DFT results

vdW-DF-cx predicts that IrRh (P4/mmm, no. 123) (biaxially strained by -0.75% in the (001) plane) has a lowest optical-branch frequency at the BZ center (negative for an imaginary mode) of 173.8 1/cm. MACE-MPA-0 (machine-learned potential) gives zinc silicon nitride (R3m, no. 160) (biaxially strained by +0.5% in the (0001) plane) a lowest optical-branch frequency at the BZ center (negative for an imaginary mode) of 153.8 1/cm. DFT-PBEsol predicts that an atomically thin sheet of tantalum diselenide (isotropic in-plane strain of +1%) has a lowest optical-branch frequency at the BZ center (negative for an imaginary mode) of 132.7 1/cm. SevenNet-0 (machine-learned potential) gives Pb2HfNbO6 (Fm-3m, no. 225) a lowest optical-branch frequency at the BZ center (negative for an imaginary mode) of -89.34 1/cm. PET-MAD-S 1.6 (machine-learned potential) gives Pb5C3 (Pmm2, no. 25) a lowest optical-branch frequency at the BZ center (negative for an imaginary mode) of 15.58 1/cm. MACE-MPA-0 (machine-learned potential) predicts that PbTiSe3 (Amm2, no. 38) has a lowest optical-branch frequency at the BZ center (negative for an imaginary mode) of -35.48 1/cm. DFT (LDA) gives Ge2Ga2Se5 (P-3m1, no. 164) a lowest optical-branch frequency at the BZ center (negative for an imaginary mode) of -59.28 1/cm. DFT-PBEsol predicts that ordered AlSb0.75P0.25 (P-43m, no. 215) (biaxially strained by -1% in the (001) plane) has a lowest optical-branch frequency at the BZ center (negative for an imaginary mode) of 63.44 1/cm. PET-OMat-S (machine-learned potential) predicts that TiRuNiSi2 (I-4m2) has a lowest optical-branch frequency at the BZ center (negative for an imaginary mode) of 119.2 1/cm. DFT-PBE predicts that GaAlSb2 (P-4m2) has a lowest optical-branch frequency at the BZ center (negative for an imaginary mode) of 59.09 1/cm. DFT-PBEsol gives Co2PtGe (Fm-3m, no. 225) a lowest optical-branch frequency at the BZ center (negative for an imaginary mode) of 121.0 1/cm. SevenNet-0 (machine-learned potential) gives CaHgOS (P63mc, no. 186) a lowest optical-branch frequency at the BZ center (negative for an imaginary mode) of 27.62 1/cm. DFT-PBEsol predicts that zincblende gallium antimonide (F-43m, no. 216) (+2% equibiaxial strain in (001), other strain components zero) has a lowest optical-branch frequency at the BZ center (negative for an imaginary mode) of 209.1 1/cm. SevenNet-0 (machine-learned potential) predicts that ordered Cd0.875Hg0.125S (Cm, no. 8) has a lowest optical-branch frequency at the BZ center (negative for an imaginary mode) of 30.87 1/cm. PET-OMat-S (machine-learned potential) gives GaAlSe3 (Imma, no. 74) a lowest optical-branch frequency at the BZ center (negative for an imaginary mode) of -142.5 1/cm. DFT-PBEsol predicts that HfZrTi2O8 (Cm, no. 8) (under uniaxial strain of -1% in the [010] direction) has a lowest optical-branch frequency at the BZ center (negative for an imaginary mode) of 95.57 1/cm, an average high-frequency dielectric constant of 4.892 and a n_avg (long-wavelength limit, mean over directions) of 2.212. DFT-PBE predicts that ordered Mg0.5Zn0.5O (P3m1, no. 156) ([11-20] axis strained by -2.4%, remaining dimensions unchanged) has a lowest optical-branch frequency at the BZ center (negative for an imaginary mode) of 125.6 1/cm and an average high-frequency dielectric constant of 3.727. SevenNet-l3i5+D3(BJ) (machine-learned potential) gives Na2ZnHfO4 (C2/m, no. 12) (under +3.6% shear between [010] and [100]) a lowest optical-branch frequency at the BZ center (negative for an imaginary mode) of 102.0 1/cm. SevenNet-l3i5 (machine-learned potential) predicts that Ba2TiTaO6 (P4/mmm, no. 123) has a lowest optical-branch frequency at the BZ center (negative for an imaginary mode) of 89.27 1/cm. DFT (LDA) gives CdHg5Te6 (C2, no. 5) a lowest optical-branch frequency at the BZ center (negative for an imaginary mode) of 18.03 1/cm. PET-OMAD-S (machine-learned potential) gives trigonal Te (P3121) (+0.75% biaxial strain in the (10-10) plane) a lowest optical-branch frequency at the BZ center (negative for an imaginary mode) of 71.27 1/cm. MACE-MPA-0 (machine-learned potential) gives yttrium tantalate (P-4m2, no. 115) a lowest optical-branch frequency at the BZ center (negative for an imaginary mode) of -147.0 1/cm. PET-OMat-S (machine-learned potential) predicts that ordered Sn0.5Ge0.25Si0.25 (P-4m2, no. 115) has a lowest optical-branch frequency at the BZ center (negative for an imaginary mode) of 55.42 1/cm. CHGNet 0.3.0 (machine-learned potential) gives tetrataenite (NiFe) (biaxially strained by +0.5% in the (001) plane) a lowest optical-branch frequency at the BZ center (negative for an imaginary mode) of 120.6 1/cm.